Formula & Case & Theory & Remark & Result \\
\hline
OH-terminated α-cristobalite SiO2(101) with 4.9 single Si-OH groups per nm² & band of the O-H stretch of OH bonded to Si (one mode per cell) at the reacting site before the step B-O-H* + HfCl4 → B-O-HfCl3* + HCl (earlier: BCl3 binds at O-H and loses Cl as HCl, then H2O replaces the grafted group's Cl with OH, releasing HCl (twice)), A_cell = 1.6 nm² & rev-vdW-DF2 & such values missed their lab check in r2SCAN+rVV10 & harmonic frequency ω 3630 cm^-1 \\
β-Si3N4(0001) with 6.0 NH2 and 6.0 NH per nm² & band of the Si-N stretch of NH2 bonded to Hf and Si (the lower in wavenumber of 2 such; one mode per cell) at the reacting site after the step N-H* + N-HfCl3* → (N)2HfCl2* + HCl (earlier: HfCl4 binds at N-H and loses Cl as HCl), 1.5 nm² cell & r²SCAN+rVV10 & such values missed their lab check in r2SCAN+rVV10; the product may have lower forms; less sure, as it couples to atoms that were held & harmonic frequency ω 755 cm^-1; ν̃_harm with H replaced by ²H 752 cm^-1 \\
germanium-I & complex formed by a substitutional Si atom and a substitutional C atom, at the measured lattice, charge 0, C3v symmetry, local vibrational mode: the highest of 4, mainly a stretch of Si-C & RPBE & - & harmonic wavenumber for a supercell of 64 lattice sites with single-k-point sampling 598 cm^-1 \\